When BaSiOSe2 (space group P212121) is calculated with HSE06 hybrid DFT, the calculated smallest direct gap is 4.158 eV, the shear modulus (Hill average) is 15.67 GPa, the Young's modulus (Hill average) is 37.22 GPa, the Poisson's ratio (Hill average) is 0.188, the longitudinal speed of sound in a polycrystal is 3.054 km/s and the transverse speed of sound in a polycrystal is 1.894 km/s. When ZnBeSeTe (space group Pmm2) (-2% (010) biaxial strain) is calculated with evGW@r2SCAN, the calculated smallest direct gap is 2.623 eV. When Sr2LuInTe4 (space group P2/m) (on the lattice of Sr2LaInTe4) is calculated with B1WC, the calculated smallest direct gap is 1.415 eV. When COSe (space group R3m) (P = 1 GPa) is calculated with rVV10, the calculated smallest direct gap is 3.609 eV. We ran vdW-DF on tricalcium divanadate (Ca3V2O8) (space group C2/m) (-0.75% uniaxial deformation along [010]) and found that its calculated smallest direct gap is 3.637 eV. In experiments on unstrained Ca3V2O8 (R3c), the optical gap is 3.5 eV (fundamental absorption boundary, optical absorption). When C11H20N2O3 (space group P1) (P = 4 GPa) is calculated with SCAN0, the calculated smallest direct gap is 7.473 eV. We ran CAM-B3LYP on LiBi4Nb3O14 (space group C2/c) and found that its calculated smallest direct gap is 7.005 eV. In the lab, it shows a band gap of 3.0 eV. When K2TeBrCl5 (space group I4mm) (+2.4% strain along [100], no Poisson relaxation) is calculated with r2SCAN+D4, the calculated smallest direct gap is 2.842 eV.